r²SCAN+U gives calcium nickel oxide (CaNiO3) in No. 12 an E_form of -1.8 eV atom⁻¹.
r²SCAN gives lanthanum scandium antimonide (LaScSb) in No. 139 (no spin) a density ρ of 5.87 g/cm3, a cohesive energy (E_coh) of 4.51 eV atom⁻¹ and a N(E_F) of 1.27 per eV per atom.
HSE06 gives thallium lanthanum selenide (TlLaSe2) in No. 166 an E_form of -1.6 eV atom⁻¹.
r²SCAN gives BaCuBSe3 in P21/c an E_form of -0.9 eV atom⁻¹.
optB86b-vdW gives 2H-TaS2 in P63/mmc a calculated band gap E_g of 0.0 eV.
PBE gives EuIrGa2 intermetallic in No. 63 an E_form of -0.6 eV atom⁻¹.
r²SCAN+rVV10 predicts that SbSe2Th in No. 164 (remark: the crystal is unstable) has a reaction energy ΔE_rxn for decomposition releasing Se(s) of 1.08 eV per Se atom.
r²SCAN+U, with Eu²⁺ and U = 5 eV predicts that EuHfO3 in Imma has a position of the lowest unoccupied 4f level (r2SCAN+U) of 13.0 eV and a r2SCAN+U energy of the highest occupied 4f state of 2.1 eV.
DD-r²SCANH with spin-orbit coupling predicts that Cs2S3Se2Sn2 in No. 215 has a calculated band gap E_g of 3.8 eV.
r²SCAN gives K2TlYO4 in P2/m an E_form of -2.1 eV atom⁻¹.
PBE gives Li3Zn2H5(BH4)2 in C2 a density ρ of 1.49 g/cm3, a ΔE vs. competing phases of 78 meV atom⁻¹ and a cohesive energy (E_coh) of 2.62 eV atom⁻¹.
r²SCAN predicts that β-AlCaF6Na has a calculated band gap E_g of 8.2 eV.
r²SCANh predicts that lead indium tantalate in No. 146 has a magnetization M of 0.0 Bohr magnetons per atom.
PBE predicts that barium beryllium phosphide (BaBe2P2) in No. 139 has a density ρ of 4.00 g/cm3, a ΔE vs. competing phases of -178 meV atom⁻¹ and a cohesive energy (E_coh) of 4.00 eV atom⁻¹.
PBE predicts that zinc cobalt manganese fluoride (ZnCoMn2F8) in No. 71 has a calculated minimum direct band gap of 0.69 eV.
r²SCAN predicts that rubidium copper cobalt fluoride (RbCuCoF6) in No. 15 has a volume of 15 Å³/atom.
PBE predicts that iron hafnium tantalum oxide (FeHf2Ta3O12) in No. 119 has a density ρ of 7.75 g/cm3, a ΔE vs. competing phases of 121 meV atom⁻¹, a cohesive energy (E_coh) of 7.17 eV atom⁻¹ and a N(E_F) of 0.28 per eV per atom.
r²SCAN predicts that potassium palladium hydride (KPd2H2) in No. 12 has a density ρ of 5.23 g/cm3, a cohesive energy (E_coh) of 2.90 eV atom⁻¹ and a N(E_F) of 0.181 per eV per atom.
PBE predicts that potassium bismuth arsenide (K3Bi4As3) in No. 147 has an E_form of -0.2 eV atom⁻¹.
HSE06 gives wurtz-stannite CdGeLi2O4 a calculated band gap E_g of 4.2 eV.
r²SCAN predicts that Ba4I2O3 in No. 72 has a density ρ of 5.21 g/cm3 and a cohesive energy (E_coh) of 4.69 eV atom⁻¹.
r²SCAN+rVV10 gives platinum dioxide in No. 87 an E_form of -0.6 eV atom⁻¹. In experiments on PtO2 (phase not stated), the formation enthalpy is -134 kJ/mol (298 K).
r²SCAN predicts that LiVF3 in R-3m has a magnetization M of 0.0 Bohr magnetons per atom.
r²SCAN+rVV10 gives Br2ORb6 in No. 225 a magnetization M of 0.0 Bohr magnetons per atom.